Simulation summary

rev-vdW-DF2 run on Ru(PhEt) adsorbed on Ru(10-15), PhEt: ethylbenzene finished: q_ads (Bader) = -0.19 e, ΔWF on adsorption, 1.35 nm² per adsorbate = -0.97 eV, top harmonic vibrational frequency of the adsorbed species = 3087 cm⁻¹
r²SCAN+rVV10 run on tBuOH adsorbed on α-quartz SiO2(0001) with 9.7 geminal silanols per nm², 0.70 intact molecules per nm² finished: adsorbate net charge from Bader analysis = 0.05 e, adsorption-induced vacuum level shift = -0.41 eV